Formula & System & Method & Remark & Result \\
\hline
gaseous NbO(NH2)3⁻ & doublet, anion of: triamidooxoniobium & ωB97X-D3(BJ) & - & Hirshfeld charge on the Nb atom 0.59 e; Hirshfeld charge on the O atom -0.57 e; least positive Hirshfeld charge on one amido ligand -0.36 e; most positive Hirshfeld charge on one amido ligand -0.31 e; Hirshfeld spin population on the Nb atom 0.84; Hirshfeld spin population on the O atom 0.01 \\
gaseous Nb(SH)4⁻ & triplet, anion of: tetrakis(sulfanyl)niobium & ωB97X-D3(BJ) & a ground state's spin is unsure & Hirshfeld charge on the Nb atom 0.36 e; Hirshfeld charge on each sulfanyl ligand -0.34 e; Hirshfeld spin population on the Nb atom 1.59; Hirshfeld spin population on each sulfanyl ligand 0.10 \\